Zn2InCl5 (space group Fd-3m) by HSE06 => theoretical lowest direct bandgap 4.12 eV, theoretical E_g^SOC 4.09 eV
La2BiO2 (space group Cmme) by r²SCAN => formation enthalpy -2.94 eV atom⁻¹
ThTe4 (space group P4/nbm) by HSE06 => theoretical lowest direct bandgap 1.36 eV, theoretical E_g^SOC 0.91 eV
Sc3GeN (space group Pm-3m) by r²SCAN => B_0 123 GPa
Al2Te2S (space group Cc) by r²SCAN+rVV10 => V/N 27.9 Å3/atom
MgNiGa2 (space group Cmcm) by r²SCAN+rVV10 => formation enthalpy -0.34 eV atom⁻¹
La3GeC (space group Pnma) by r²SCAN => D_calc 6.17 g/cm3, cohesive energy 5.18 eV atom⁻¹, DOS at E_F 0.732 per eV per atom
Mg2CdZn2Te5(1110) slab (space group I-4m2) by the study of adsorption in HSE06+D4 (starting from r²SCAN+rVV10's structures) => HSE06+D4 adsorption energy of oxygen 0.96 eV, HSE06+D4 adsorption energy of sulfur 0.16 eV, ΔE_O* − ΔE_S* at the HSE06-D4 level 0.80 eV
Ti2Os3Al (space group P-3m1) by r²SCAN => shear elastic modulus 124 GPa, Young's modulus E 321 GPa
PtGeSi (space group F-43m) by r²SCAN => D_calc 9.59 g/cm3, formation energy ΔE_cp relative to the most competing phases 145 meV per atom, cohesive energy 5.06 eV atom⁻¹, DOS at E_F 0.33 per eV per atom
Hf5GaGe3(10-11) slab (space group P6_3/mcm) by r²SCAN => surface energy 1.83 J/m2
Sr8B7O2N11S4 (space group C2) by r²SCAN+rVV10 => shear elastic modulus 33 GPa, Young's modulus E 83 GPa